formula; symmetry; system; theory; remark; ¹H A-tensor principal component of least magnitude [MHz]; ¹H principal hyperfine coupling constant (intermediate in magnitude) [MHz]; ¹H HFC A_zz (principal value of largest magnitude) [MHz]
ordered Hf0.5Zr0.5O2; Pc; Sc(Hf)–H(i) complex, polar orthorhombic phase, Hf and Zr in alternate (001) planes, charge +1, spin 1/2, about C1 symmetry, nucleus: H with 1 O at 0.98 Å, 1 Sc at 2.28 Å and 1 Zr at 2.49 Å, part of the defect, 3.14 Å from the atom with the most spin; hybrid DFT (HSE06); -; -1.74; -2.70; 3.70
theta-Al2O3; -; Mg(Al)–H(i) complex, charge -1, spin 1/2, on the Al site with 6 O at a mean 1.93 Å, about C1 symmetry, nucleus: H with 1 O at 1.43 Å, part of the defect and with the most spin; hybrid DFT (HSE06); this charge is never the stable one; 758; 771; 802